* gaseous Ni(OH)(iPr-amd), name: (N,N'-diisopropylacetamidinato)(hydroxo)nickel: ωB97M-V//ωB97X-D3(BJ) (remark: not checked against measurements; the double hybrid and the other functionals disagree) vertical electron affinity 0.52 eV